Computed values

| Compound | Symmetry | System | Theory | Result |
|---|---|---|---|---|
| Ba2As | I4/mmm | (110) surface | r²SCAN+rVV10 | γ_surf 0.37 J m-2 |
| Mg2Sc2Te5 | #123 | - | r²SCAN+rVV10 | atomic volume 28.2 Å^3/atom |
| zinc aluminum sulfide (ZnAl2S4) | #4 | - | r²SCAN | r2SCAN-calculated ε_inf 3.97 |
| RbSrSi2NH6F22 | #1 | - | r²SCAN | E_form -2.32 eV atom⁻¹ |